Relaxed structures from a DFT study of interstitial Cu at the Al core of the perfect 60° dislocation in AlAs (F-43m)

They can include metastable forms and reference structures, such as a clean host or a free molecule. Learned potentials proposed many of the starting structures, and made any amorphous part.

The defect in the dipole's cell (Al288As288Cu, charge -2, net moment 1 μB), relaxed in r2SCAN:
577
Lattice="18.933 -19.7561 -0.9002 22.6942 19.7561 0.4501 0 0 16.0645" pbc="T T T"
As 24.789 -0.427 -0.251
As 23.023 -3.705 -0.014
Al 18.331 -2.874 -0.026
Al 25.335 -2.851 -0.008
As 20.879 -6.993 0.149
Al 23.189 -6.166 0.121
As 16.089 -3.75 0.07
As 30.382 -3.403 0.144
As 20.661 -16.869 0.209
Al 23.034 -16.035 0.206
As 23.2 -13.565 0.23
Al 25.561 -12.768 0.241
As 25.619 -10.275 0.214
Al 20.933 -9.455 0.214
Al 27.964 -9.43 0.248
As 27.977 -6.913 0.18
Al 16.262 -6.195 0.22
Al 30.318 -5.967 0.237
Al 16.115 -16.06 0.263
As 16.279 -13.603 0.329
Al 18.58 -12.752 0.264
As 18.628 -10.293 0.266
Al 14.058 -9.5 0.391
As 14.005 -7.07 0.398
Al 11.624 -3.014 0.427
Al 32.95 -2.717 0.418
As 11.12 -0.633 0.357
As 11.773 -10.318 0.519
Al 9.458 -6.381 0.63
As 33.709 -0.357 0.591
As 40.494 -0.436 0.597
Al 36.042 0.408 0.601
As 7.138 -7.061 0.74
As 9.45 -3.996 0.757
As 36.512 2.844 0.779
Al 5.167 -2.839 0.891
Al 34.467 7.021 0.905
Al 1.228 0.45 1.048
Al 32.133 3.93 0.967
As 32.151 6.338 1.018
As 5.755 -0.424 1.083
Al 8.193 0.34 1.083
As 8.855 2.76 1.133
Al 29.839 10.279 1.122
As 29.886 3.12 1.184
Al 11.358 3.466 1.249
As 11.33 6.014 1.23
Al 27.567 7.107 1.232
As 13.672 9.459 1.238
As 27.528 9.529 1.236
Al 30.4 0.727 1.334
As 25.318 6.19 1.32
Al 13.662 6.939 1.297
As 20.68 9.446 1.333
Al 16.021 10.28 1.305
Al 22.989 10.29 1.308
As 16.09 12.764 1.299
As 23.046 12.751 1.333
Al 18.449 13.572 1.344
Al 25.35 13.618 1.299
As 16.248 2.842 1.428
Al 25.458 3.737 1.383
As 18.41 6.15 1.371
Al 20.721 6.982 1.366
As 18.66 16.034 1.396
As 25.538 16.072 1.374
Al 21.034 16.888 1.409
As 14.412 -0.528 1.526
As 23.208 2.861 1.48
Al 18.561 3.683 1.46
Al 16.657 0.389 1.63
As 21.345 -0.439 1.726
As 28.255 -0.348 1.746
Al 23.611 0.419 1.719
As 19.516 -3.715 2.006
As 26.618 -3.654 2.04
Al 21.799 -2.877 1.965
As 24.399 -6.977 2.143
Al 19.7 -6.171 2.15
Al 14.915 -2.918 2.058
Al 28.955 -2.723 2.064
Al 19.54 -16.036 2.225
Al 22.045 -12.741 2.239
As 22.102 -10.273 2.223
Al 24.433 -9.452 2.213
As 17.419 -7.017 2.229
Al 26.728 -6.127 2.165
As 17.212 -16.903 2.26
As 19.717 -13.575 2.265
As 29.123 -10.32 2.272
Al 17.481 -9.469 2.279
As 31.485 -6.886 2.269
Al 15.171 -12.757 2.351
As 15.196 -10.314 2.385
Al 12.858 -6.275 2.423
Al 33.869 -6.129 2.402
As 12.738 -3.855 2.416
As 34.045 -3.654 2.44
Al 10.622 -9.549 2.549
Al 36.477 -2.864 2.51
As 10.6 -7.143 2.612
As 37.069 -0.449 2.624
Al 39.423 0.416 2.621
Al 32.612 0.639 2.594
Al 6.049 -6.216 2.771
Al 8.447 -3.107 2.803
Al 35.475 3.753 2.807
As 6.134 -3.78 2.876
As 33.194 3.02 2.929
As 35.576 6.189 2.892
As 2.312 -0.403 3.049
As 9.017 -0.734 3.108
Al 4.686 0.446 3.086
As 5.242 2.878 3.112
Al 7.676 3.632 3.137
Al 31.013 7.089 3.054
As 30.988 9.504 3.109
Al 28.781 3.883 3.197
As 7.785 6.125 3.155
As 28.72 6.307 3.212
Al 10.16 6.91 3.22
Al 12.51 10.342 3.229
As 12.662 2.731 3.288
As 14.882 6.13 3.326
Al 24.171 7.008 3.33
As 17.193 9.443 3.32
As 24.12 9.463 3.313
Al 19.523 10.27 3.339
Al 26.404 10.329 3.255
As 19.594 12.737 3.349
As 26.435 12.767 3.294
Al 21.922 13.583 3.347
Al 13.131 0.265 3.435
As 26.594 2.912 3.402
Al 14.99 3.642 3.398
As 21.884 6.161 3.382
Al 17.215 6.966 3.366
As 22.136 16.042 3.407
Al 24.47 16.926 3.393
As 19.763 2.859 3.494
Al 22.047 3.702 3.473
As 17.874 -0.443 3.685
Al 20.144 0.41 3.693
Al 27.063 0.502 3.69
As 24.824 -0.424 3.762
As 23.024 -3.703 4.003
Al 18.328 -2.876 3.991
Al 25.337 -2.855 4.005
Al 23.191 -6.166 4.137
As 16.087 -3.751 4.087
As 30.358 -3.421 4.144
As 20.664 -16.868 4.225
Al 23.035 -16.035 4.222
As 23.2 -13.565 4.247
As 25.619 -10.277 4.23
Al 20.934 -9.455 4.23
As 20.88 -6.992 4.165
As 27.974 -6.917 4.194
Al 16.26 -6.196 4.237
Al 30.313 -5.976 4.246
Al 16.114 -16.063 4.281
As 16.278 -13.604 4.346
Al 18.58 -12.753 4.28
Al 25.561 -12.769 4.257
As 18.628 -10.293 4.282
Al 27.963 -9.433 4.263
Al 14.058 -9.501 4.408
As 14.004 -7.071 4.415
Al 11.624 -3.016 4.443
Al 32.909 -2.747 4.434
As 11.12 -0.635 4.373
As 11.773 -10.32 4.536
Al 9.458 -6.384 4.645
As 40.517 -0.442 4.611
As 33.566 -0.349 4.623
Al 35.962 0.421 4.62
As 7.137 -7.065 4.756
As 9.451 -3.998 4.773
As 36.504 2.846 4.797
Al 5.166 -2.837 4.906
Al 34.472 7.019 4.922
Al 32.173 3.907 4.979
As 32.158 6.319 5.035
As 5.75 -0.422 5.1
Al 8.189 0.34 5.099
Al 1.24 0.45 5.064
As 8.854 2.76 5.149
Al 29.838 10.275 5.138
As 29.903 3.131 5.197
As 11.329 6.013 5.246
Al 27.578 7.076 5.232
As 27.534 9.505 5.242
Al 11.357 3.465 5.265
As 25.319 6.187 5.335
Al 13.662 6.936 5.313
As 20.677 9.448 5.35
As 13.673 9.454 5.254
Al 16.022 10.274 5.32
Al 22.984 10.294 5.324
As 16.094 12.756 5.312
As 23.043 12.755 5.349
Al 25.346 13.625 5.312
As 16.247 2.843 5.446
Al 25.462 3.737 5.407
As 18.407 6.152 5.388
Al 20.718 6.984 5.385
Al 18.452 13.567 5.36
As 18.667 16.029 5.411
As 25.535 16.077 5.389
Al 21.039 16.885 5.425
As 14.412 -0.528 5.545
As 23.212 2.86 5.494
Al 18.559 3.685 5.48
As 21.348 -0.44 5.735
As 28.277 -0.372 5.725
Al 16.656 0.39 5.651
Al 23.615 0.418 5.725
As 19.516 -3.715 6.022
Al 21.799 -2.877 5.983
Al 30.273 0.898 6.017
As 26.625 -3.651 6.057
Al 14.915 -2.918 6.076
Al 28.977 -2.758 6.094
Al 19.541 -16.035 6.24
As 22.103 -10.272 6.24
Al 24.434 -9.451 6.229
As 17.418 -7.017 6.244
As 24.401 -6.975 6.16
Al 19.7 -6.171 6.166
Al 26.731 -6.128 6.181
As 17.214 -16.902 6.276
As 19.719 -13.574 6.281
Al 22.046 -12.74 6.255
As 29.122 -10.322 6.288
Al 17.481 -9.468 6.295
As 31.484 -6.892 6.279
Al 15.173 -12.756 6.369
As 15.197 -10.314 6.401
Al 12.858 -6.274 6.44
Al 33.87 -6.142 6.411
As 12.738 -3.854 6.433
As 34.05 -3.671 6.438
Al 36.48 -2.867 6.52
Al 10.622 -9.549 6.566
As 10.6 -7.142 6.628
As 37.075 -0.45 6.6
Al 39.428 0.417 6.615
Al 32.678 0.65 6.725
Al 6.05 -6.213 6.784
Al 8.448 -3.106 6.818
Al 35.491 3.759 6.833
As 6.134 -3.778 6.89
As 35.577 6.193 6.913
As 33.205 3.035 6.971
As 9.017 -0.733 7.122
As 2.309 -0.403 7.072
Al 4.684 0.446 7.106
As 5.241 2.877 7.129
Al 31.019 7.085 7.07
As 30.99 9.501 7.123
Al 7.675 3.631 7.154
As 7.785 6.124 7.171
As 28.724 6.311 7.229
Al 10.159 6.908 7.236
Al 12.509 10.338 7.243
As 12.662 2.732 7.304
Al 28.796 3.891 7.252
As 14.882 6.131 7.344
Al 24.171 7.011 7.343
As 17.192 9.445 7.339
As 24.12 9.465 7.324
Al 26.402 10.333 7.253
As 26.435 12.77 7.301
As 26.61 2.895 7.409
Al 14.99 3.644 7.416
As 21.886 6.16 7.396
Al 17.215 6.968 7.384
Al 19.523 10.271 7.358
As 19.593 12.738 7.369
Al 21.921 13.583 7.366
As 22.134 16.043 7.428
Al 24.469 16.925 7.411
Al 13.13 0.266 7.452
As 19.768 2.859 7.511
Al 22.054 3.7 7.491
As 17.884 -0.44 7.703
Al 20.159 0.411 7.712
Al 27.046 0.467 7.678
As 24.808 -0.435 7.766
As 23.024 -3.706 8.019
Al 18.331 -2.874 8.009
Al 25.339 -2.862 8.027
As 16.09 -3.749 8.103
As 20.659 -16.869 8.243
Al 23.032 -16.036 8.239
As 25.618 -10.278 8.247
Al 20.933 -9.455 8.246
As 20.879 -6.993 8.181
As 27.974 -6.918 8.212
Al 23.19 -6.168 8.154
As 30.38 -3.436 8.162
Al 16.119 -16.062 8.301
As 23.199 -13.566 8.264
Al 18.581 -12.753 8.297
Al 25.56 -12.77 8.273
As 18.628 -10.293 8.298
Al 27.962 -9.435 8.279
Al 16.262 -6.195 8.253
Al 30.318 -5.986 8.261
As 16.281 -13.604 8.362
Al 14.058 -9.501 8.425
As 14.005 -7.07 8.431
Al 32.938 -2.781 8.445
As 11.12 -0.633 8.389
Al 11.625 -3.014 8.46
As 11.772 -10.32 8.553
As 33.713 -0.428 8.627
As 40.488 -0.434 8.631
Al 36.045 0.404 8.632
Al 9.459 -6.38 8.661
As 7.138 -7.059 8.77
As 9.451 -3.995 8.789
As 36.515 2.842 8.82
Al 5.167 -2.838 8.922
Al 34.465 7.018 8.943
Al 32.138 3.902 9.015
As 5.755 -0.424 9.115
Al 8.192 0.34 9.115
Al 1.224 0.45 9.082
As 32.151 6.317 9.057
As 8.855 2.76 9.165
Al 27.565 7.114 9.231
As 27.528 9.535 9.246
Al 29.84 10.282 9.15
As 29.884 3.104 9.254
Al 11.358 3.466 9.281
As 11.329 6.014 9.262
As 25.322 6.189 9.342
Al 13.661 6.939 9.331
As 13.671 9.458 9.272
Al 16.02 10.279 9.339
Al 22.988 10.291 9.341
As 16.088 12.763 9.333
Al 25.35 13.618 9.326
Al 25.478 3.736 9.419
As 18.409 6.152 9.404
Al 20.721 6.983 9.4
As 20.68 9.447 9.365
As 23.046 12.752 9.365
Al 18.448 13.571 9.378
As 18.659 16.035 9.43
As 25.538 16.072 9.404
Al 21.033 16.888 9.442
As 16.248 2.844 9.462
As 23.226 2.86 9.508
Al 18.561 3.685 9.495
As 14.414 -0.526 9.559
As 28.238 -0.444 9.666
Al 16.658 0.391 9.665
As 21.371 -0.433 9.755
Al 23.646 0.421 9.76
As 19.522 -3.712 10.038
Al 21.805 -2.872 10.001
As 26.614 -3.671 10.078
Al 14.916 -2.915 10.091
Al 28.962 -2.777 10.087
Al 24.43 -9.456 10.246
As 24.395 -6.982 10.176
Al 19.702 -6.168 10.182
Al 26.723 -6.139 10.201
Al 30.202 0.851 10.191
As 17.209 -16.904 10.299
Al 19.538 -16.037 10.26
As 19.716 -13.576 10.299
Al 22.044 -12.743 10.273
As 22.1 -10.275 10.257
As 29.122 -10.321 10.305
Al 17.481 -9.468 10.311
As 17.421 -7.016 10.261
As 31.481 -6.886 10.303
Al 15.171 -12.758 10.384
As 15.197 -10.315 10.418
Al 33.866 -6.135 10.439
As 12.74 -3.85 10.449
Al 12.862 -6.27 10.456
As 34.041 -3.663 10.482
Al 36.473 -2.866 10.542
Al 10.628 -9.539 10.582
As 10.604 -7.134 10.645
Al 32.661 0.604 10.6
As 37.054 -0.449 10.664
Al 39.414 0.416 10.654
Al 6.05 -6.214 10.801
Al 8.448 -3.106 10.835
Al 35.47 3.75 10.849
As 6.134 -3.778 10.907
As 35.575 6.187 10.928
As 33.19 3.003 10.978
As 9.018 -0.732 11.139
As 2.311 -0.405 11.081
Al 4.686 0.445 11.118
As 5.242 2.877 11.144
Al 31.015 7.109 11.083
As 30.995 9.522 11.139
Al 7.675 3.632 11.17
Al 28.788 3.998 11.234
As 7.785 6.124 11.188
As 28.703 6.401 11.232
As 12.662 2.733 11.32
Al 10.159 6.909 11.252
As 24.123 9.46 11.341
Al 12.508 10.343 11.262
Al 26.405 10.329 11.276
As 26.436 12.768 11.32
As 26.636 2.92 11.416
Al 14.991 3.644 11.431
As 14.882 6.132 11.36
As 21.889 6.16 11.411
Al 17.216 6.968 11.399
Al 24.178 7.005 11.358
As 17.193 9.445 11.355
Al 19.524 10.271 11.373
As 19.594 12.737 11.382
Al 21.923 13.582 11.381
As 22.136 16.041 11.44
Al 24.471 16.922 11.425
Al 13.131 0.267 11.467
As 19.77 2.86 11.524
Al 22.057 3.7 11.501
Al 27.166 0.503 11.643
As 17.884 -0.44 11.716
Al 20.158 0.411 11.722
As 24.883 -0.393 11.797
As 23.037 -3.691 12.037
Al 18.332 -2.873 12.023
Al 25.352 -2.834 12.046
As 16.09 -3.748 12.119
As 20.884 -6.988 12.198
As 27.973 -6.917 12.23
Al 23.195 -6.157 12.17
As 30.357 -3.412 12.181
As 20.665 -16.87 12.258
Al 16.106 -16.065 12.319
Al 23.036 -16.036 12.255
As 23.201 -13.566 12.279
Al 18.577 -12.753 12.314
Al 25.561 -12.769 12.29
As 18.628 -10.292 12.314
As 25.618 -10.277 12.263
Al 20.934 -9.452 12.263
Al 27.963 -9.433 12.297
Al 16.263 -6.193 12.269
Al 30.31 -5.969 12.282
As 16.275 -13.606 12.379
Al 14.062 -9.496 12.441
As 14.008 -7.066 12.447
As 11.12 -0.632 12.406
Al 11.625 -3.013 12.476
Al 32.909 -2.727 12.472
As 11.778 -10.311 12.569
As 40.514 -0.442 12.642
Al 9.459 -6.38 12.678
As 33.55 -0.334 12.69
Al 35.946 0.415 12.67
As 7.138 -7.057 12.788
As 9.451 -3.994 12.805
Al 30.116 0.969 12.8
As 36.497 2.84 12.836
Al 5.167 -2.839 12.939
Al 32.153 3.933 13.013
Al 34.474 7.029 12.957
As 5.752 -0.424 13.132
Al 8.191 0.34 13.131
Al 1.239 0.448 13.095
As 32.162 6.344 13.064
As 8.854 2.76 13.182
Al 29.838 10.284 13.169
As 29.854 3.316 13.274
Al 11.358 3.466 13.297
As 11.329 6.014 13.278
Al 13.662 6.939 13.347
Al 27.564 7.113 13.27
As 13.672 9.458 13.289
As 27.527 9.535 13.277
Al 25.35 13.618 13.344
Al 25.48 3.723 13.425
As 18.411 6.152 13.419
As 25.323 6.179 13.362
Al 20.723 6.983 13.414
As 20.681 9.448 13.381
Al 16.021 10.277 13.355
Al 22.99 10.291 13.356
As 16.092 12.759 13.351
As 23.046 12.752 13.381
Al 18.451 13.568 13.393
As 18.665 16.029 13.444
As 25.537 16.072 13.421
As 16.249 2.844 13.477
As 23.221 2.862 13.522
Al 18.563 3.685 13.508
Al 21.037 16.884 13.457
As 14.414 -0.526 13.575
Al 16.659 0.39 13.679
Al 23.635 0.421 13.749
As 21.362 -0.435 13.764
As 28.169 -0.39 13.811
Al 21.802 -2.873 14.013
As 19.519 -3.714 14.053
As 26.629 -3.651 14.097
Al 14.916 -2.916 14.107
Al 28.98 -2.736 14.136
As 24.4 -6.975 14.192
Al 19.7 -6.17 14.198
Al 26.729 -6.125 14.217
As 17.215 -16.903 14.308
Al 19.541 -16.036 14.272
As 19.718 -13.574 14.313
Al 22.046 -12.74 14.287
As 22.103 -10.272 14.272
As 29.123 -10.32 14.321
Al 17.478 -9.471 14.328
Al 24.433 -9.45 14.262
As 17.419 -7.019 14.277
As 31.481 -6.879 14.317
Al 15.16 -12.767 14.401
As 15.193 -10.321 14.434
Al 33.867 -6.127 14.449
Al 12.86 -6.272 14.472
As 12.739 -3.852 14.465
As 34.045 -3.655 14.479
Al 10.623 -9.543 14.598
Al 36.477 -2.863 14.553
As 37.081 -0.45 14.638
Al 39.429 0.416 14.649
As 10.601 -7.137 14.661
Al 6.05 -6.214 14.819
Al 32.474 0.635 14.764
As 6.134 -3.778 14.924
Al 8.447 -3.106 14.851
Al 35.444 3.727 14.864
As 35.563 6.17 14.943
Cu 30.181 0.092 15.025
As 33.147 3.004 14.994
As 2.31 -0.405 15.102
Al 4.685 0.444 15.137
Al 31.008 7.098 15.098
As 9.018 -0.733 15.155
As 5.242 2.877 15.161
Al 7.676 3.632 15.187
As 7.786 6.125 15.204
As 30.99 9.513 15.155
As 12.662 2.733 15.336
Al 28.759 3.955 15.315
As 28.699 6.367 15.273
Al 10.16 6.91 15.268
Al 12.508 10.347 15.277
Al 26.404 10.331 15.301
As 26.436 12.769 15.341
Al 14.991 3.644 15.446
As 14.883 6.131 15.375
As 21.888 6.16 15.428
Al 17.216 6.967 15.415
Al 24.177 7.005 15.374
As 17.193 9.444 15.371
As 24.123 9.461 15.358
Al 19.525 10.27 15.389
As 19.594 12.737 15.4
Al 21.923 13.582 15.398
Al 24.471 16.922 15.443
Al 13.13 0.266 15.483
As 19.768 2.859 15.539
As 26.599 2.902 15.453
Al 22.054 3.7 15.516
As 22.135 16.041 15.459
As 17.884 -0.441 15.732
Al 20.158 0.411 15.736
Al 27.03 0.479 15.786
